Calculations on the (10-10) surface of Nb4GaC3 [P63/mmc] with RPBE yield a RPBE adsorption energy of O of -1.266 eV.

Calculations on the (001) surface of Pt4Cu3Sb [I4/mmm] with RPBE yield a RPBE adsorption energy of O of 1.57 eV, a *CO adsorption energy ΔE from RPBE of -0.91 eV and a RPBE-calculated ΔE_ads(O) − ΔE_ads(CO) of 2.476 eV.

Calculations on the (110) surface plane of Ti₂TaSn [Cmcm] with RPBE yield a RPBE adsorption energy of O of -2.645 eV.

Calculations on the (001) surface plane of Fe₄Ag [Fmmm] with RPBE yield a RPBE adsorption energy of O of 0.01 eV, a RPBE adsorption energy of C of 1.53 eV and a RPBE adsorption energy difference E_ads(C) − E_ads(O) of 1.521 eV.

Calculations on the (001) surface plane of ThSiS [I4/mmm] (slab: large) with RPBE yield a RPBE adsorption energy of O of 1.286 eV.

Calculations on ScRh₃Ga₂ [Cmmm] with RPBE (remark: −0.27 eV on another face) yield a RPBE adsorption energy of O of 0.68 eV.

With RPBE, we obtain for the (111) surface plane of Mg₄Rh₇As₆ [Im3̄m] a RPBE adsorption energy of O of 0.44 eV, a *CO adsorption energy ΔE from RPBE of -1.18 eV and a RPBE-calculated ΔE_ads(O) − ΔE_ads(CO) of 1.63 eV.

With RPBE, we obtain for the (01-12) surface of PtAu [R-3m] a RPBE adsorption energy of O of 1.74 eV, a *OH adsorption energy ΔE from RPBE of 0.81 eV and a RPBE-calculated ΔE_ads(O) − ΔE_ads(OH) of 0.93 eV.

With RPBE, we obtain for the (101̄1) surface plane of Pt₃Te₂ [R32] (slab: large) a RPBE adsorption energy of O of 2.50 eV.

With RPBE, we obtain for the (110) surface plane of L21 Co₂FeAl a RPBE adsorption energy of O of -0.45 eV, a RPBE adsorption energy of C of 1.48 eV and a RPBE adsorption energy difference E_ads(C) − E_ads(O) of 1.929 eV.

Calculations on the (101) surface of MnP-type FeAs [Pnma] with RPBE yield a RPBE adsorption energy of O of 0.418 eV.

With RPBE, we obtain for the (130) surface plane of Ti₄BeN₂ [Cmcm] a RPBE adsorption energy of O of -2.89 eV.

Calculations on the (221) surface plane of Fe₅Ni₃ [Cmmm] with RPBE yield a RPBE adsorption energy of O of -0.625 eV.

With RPBE, we obtain for the (102) surface plane of alpha-MoGe₂ a RPBE adsorption energy of O of -0.33 eV.

With RPBE, we obtain for the (0001) surface plane of Pt₂Se₃ [R3̄m] a RPBE adsorption energy of O of 2.44 eV, a *CO adsorption energy ΔE from RPBE of -0.01 eV and a RPBE-calculated ΔE_ads(O) − ΔE_ads(CO) of 2.45 eV.

Calculations on the (100) surface of Ti3AlN [Pm-3m] with RPBE yield a RPBE adsorption energy of O of -3.062 eV.

Calculations on the (001) surface of Fe3Sn [Pmmn] with RPBE yield a RPBE adsorption energy of O of -0.297 eV.

Calculations on the (111) surface of ScIrSb [F-43m] with RPBE yield a RPBE adsorption energy of O of -1.15 eV, a RPBE adsorption energy of C of 2.79 eV and a RPBE adsorption energy difference E_ads(C) − E_ads(O) of 3.948 eV.

With RPBE, we obtain for the (001) surface of Co9Si4B2 [I-42m] a RPBE adsorption energy of O of -0.162 eV.

With RPBE, we obtain for the (101̄0) surface plane of D019 Mn₃Ge a RPBE adsorption energy of O of -0.83 eV.

With RPBE, we obtain for TaW₃ [Immm] (remark: −2.10 eV and −1.96 eV on other faces) a RPBE adsorption energy of O of -1.72 eV.

Calculations on the (112̄0) surface plane of Fe₂Cu₂Ga [R3̄m] with RPBE yield a RPBE adsorption energy of O of 0.006 eV.

Calculations on Ag₈Zn₂Ga [C2/m] with RPBE yield a RPBE adsorption energy of O of 0.65 eV.

With RPBE, we obtain for the (112̄0) surface plane of Fe₆Ga [R3̄m] (slab: large) a RPBE adsorption energy of O of -0.694 eV.